Simulation summary

compound & symmetry & system & expt. & theory & remark & result \\
\hline
Cu3AuN & No. 221 & - & - & HSE & - & volume 12.1 Å³/atom \\
Y$_2$VBiO$_8$ & I$\bar{4}$m2 & - & - & r²SCAN & - & density 5.402 g/cm³; mean distance to the nearest neighbour 1.922 Å; lattice constant a 7.243 Å; lattice constant c 6.630 Å; mean distance from the Bi site to its 4 nearest neighbours 1.976 Å \\
Fr4ClBr3 & Pm-3m & - & - & HSE & - & calculated band gap 5.04 eV \\
Cr$_2$FeAl & Pmmm & +1.2% isotropic strain within the (001) plane & - & PBEsol+DMFT & - & largest lasting moment of a d shell in the paramagnet 0.613 μB; largest instantaneous moment of a d shell 2.091 μB; mass enhancement of the quasiparticles 1.653 \\
BaMgB2O5 & C2 & biaxial ε_∥ = -0.5%, (100) plane & - & GGA-PBEsol & without LO-TO splitting & highest zone-center phonon frequency 1360 cm-1 \\
Zr$_4$B$_2$TeSe & P$\bar{6}$m2 & - & - & MACE-MPA-0 (machine-learned potential) & - & shear modulus (Hill average) 93.22 GPa; Young's modulus (Hill average) 229.5 GPa; elastic constant C11 247.6 GPa; elastic constant C12 70.71 GPa; elastic constant C13 95.44 GPa; elastic constant C33 264.6 GPa \\
LiAlO$_2$ & I$\bar{4}$2d & - & LiAlO2 (orthorhombic, Pna21): refractive index = 1.604 (at 589 nm, least principal value) & HSE06+BSE & - & binding energy of the lowest direct exciton 0.944 eV; energy of the lowest bright exciton 6.226 eV; refractive index at 589 nm with excitons 1.704 \\
y-Y$_2$Si$_2$O$_7$ & - & - & Y2Si2O7 (phase not stated): refractive index = 1.731 (at 589 nm, least principal value) & HSE06+BSE & - & refractive index at 589 nm with excitons 1.828 \\
Ni$_5$Pb & R32 & - & - & AM05 & - & net magnetic moment 0.09 μB/atom \\
LaNbAl$_4$ & F$\bar{4}$3m & keeping the ScNbAl$_4$ lattice & - & PBEsol+DMFT & - & calculated band gap 0.00 eV \\
LuGaO$_3$ & R$\bar{3}$c & - & - & MS0 & - & mean electron effective mass 0.38 m_e \\
Eu3Bi2 & P-3m1 & - & - & HSE & without LO-TO splitting & highest zone-center phonon frequency 100 cm-1 \\
cubic perovskite BaMoO3 & Pm-3m & +1.2% biaxial strain in the (001) plane & - & PBEsol+U & - & density of states within about 0.2 eV of the Fermi level 0.376 states/eV per atom; energy relative to the unstrained cell 2.722 meV/atom; mean in-plane stress, positive in tension 3.532 GPa \\
PdGaIn4 & P4/mmm & - & - & PET-OMat-S (machine-learned potential) & - & elastic constant C44 26.00 GPa; Poisson's ratio (Hill average) 0.310; longitudinal speed of sound in a polycrystal 3.389 km/s; transverse speed of sound in a polycrystal 1.777 km/s; elastic Debye temperature 204.3 K \\
B2 RuAl & Pm$\bar{3}$m & - & - & PBEsol+DMFT & - & largest lasting moment of a d shell in the paramagnet 0.124 μB; largest instantaneous moment of a d shell 1.409 μB; mass enhancement of the quasiparticles 1.197 \\
Ag$_2$SiS$_3$ & Cc & - & - & r²SCANh & - & calculated smallest direct gap 2.463 eV \\
Cd$_3$Hg$_2$Te$_5$ & R3m & - & - & GGA-PBEsol & - & bulk modulus 42 GPa \\
LaRuGe$_3$ & I4mm & - & - & HSE & - & density of states within about 0.2 eV of the Fermi level 0.303 states/eV per atom \\
InGa$_5$P$_5$Sb & P3m1 & keeping the InGa$_5$As$_5$Sb lattice & - & r²SCAN & - & lowest optical phonon at the zone centre (negative if imaginary) 39.06 cm⁻¹ \\
KYSeS & C2/m & - & - & r²SCAN & - & hole mass (harmonic mean over directions) 0.537 m_e; highest zone-centre vibration of the computed cell 255.4 cm⁻¹; energy of mixing from KYS2 and KYSe2 in the P-3m1 structure 6.331 meV/atom \\
Zn$_3$CdO$_8$ & R$\bar{3}$ & - & - & GGA-PBEsol & - & formation energy -0.72 eV/atom \\
Cs$_2$Li$_3$H$_5$ & C2/m & - & - & r²SCAN & without LO-TO splitting & highest zone-center phonon frequency 1063 cm-1 \\
InAl$_2$P$_3$ & Imm2 & - & - & DD-RSH-CAM & - & calculated smallest direct gap 2.393 eV \\
TaV2MoO6 & R3 & at 5 GPa & - & SevenNet-l3i5 (machine-learned potential) & - & volume 11.6 Å³/atom \\
CaIrGaAl & R3m & - & - & LDA & doubtful: it includes the strain energy of another functional's geometry & formation energy -0.58 eV/atom \\
ZrTiAg & I4mm & - & - & GGA-PBEsol & - & volume 18.6 Å³/atom \\
CsAcSeS & P2/m & - & - & r²SCAN & doubtful & mean electron effective mass 0.53 m_e \\
In$_2$Al$_3$N$_5$ & I$\bar{4}$m2 & - & - & LDA & - & calculated band gap 1.23 eV \\
TaNb$_2$VC$_4$ & P3m1 & - & - & GGA-PBEsol & without LO-TO splitting & highest zone-center phonon frequency 720 cm-1 \\
Pt$_3$GeSi$_2$ & Cm & - & - & optB86b-vdW & - & calculated band gap 0.00 eV \\
KAlO2 & Pna21 & - & KAlO2 (Pbca): formation enthalpy = -1141 kJ/mol (298 K) & r²SCAN+D3(BJ) & doubtful: it includes the strain energy of another functional's geometry & formation energy -2.89 eV/atom \\
FeMo$_5$Ge$_2$ & P$\bar{4}$m2 & - & - & r²SCAN & - & spin polarisation near the Fermi level 6.46 %; highest zone-centre vibration of the computed cell 282.2 cm⁻¹; largest spin moment on one atom 2.695 μB; energy of mixing from Fe3Ge and Mo3Ge in the Pm-3n structure 111.0 meV/atom \\